Computed values

| formula | space group | case | functional | volume [Å³/atom] |
|---|---|---|---|---|
| YAg2Zn2 | No. 139 | -1.2% biaxial strain in the (110) plane | DFT-r2SCAN | 19 |